First-principles data

Task: estimate the r²SCAN result for Mg2Cd3ZnO6 [P2/m] (-1.5% uniaxial strain along [010], other dimensions held).
Answer: nearest-neighbor distance averaged over all atoms 2.097 Å

Task: estimate the HSE06 result for Nb4Zn3 [P6/mmm] (on the lattice of Nb4Al3) (remark: doubtful).
Answer: density of electronic states g(E) within roughly 0.2 eV on either side of the Fermi level 0.349 states/eV per atom